Computed values

amorphous SiO2 with 4.1 OH per nm², reaction (O)2Ta(NMe2)3* + H2O → (O)2Ta(NMe2)2(OH)* + HNMe2 (co-reactant's ligand exchange; following O-H* + Ta(NMe2)5 → O-Ta(NMe2)4* + HNMe2 and then O-H* + O-Ta(NMe2)4* → (O)2Ta(NMe2)3* + HNMe2; the grafted Ta is bonded to two O of the surface), 1.45 nm² cell | transition-state theory on RPBE//r²SCAN+rVV10 (remark: r2SCAN+rVV10 missed its lab check on barriers; a higher saddle may lie on the way; one patch of a glass that a learned potential made) | log10 of the reaction rate per free site (s⁻¹) from the gas phase at 1 Torr and 100 °C -3.7 | log10 of the reaction rate per free site (s⁻¹) from the gas phase at 1 Torr and 200 °C -2.5 | log10 of the reaction rate per free site (s⁻¹) from the gas phase at 1 Torr and 300 °C -1.8 | log10 of the reaction rate per free site (s⁻¹) from the gas phase at 1 Torr and 400 °C -1.2 | base-10 log of the elementary-step rate constant, in s⁻¹, from the adsorbed initial state at 100 °C 4.2 | base-10 log of the elementary-step rate constant, in s⁻¹, from the adsorbed initial state at 200 °C 5.9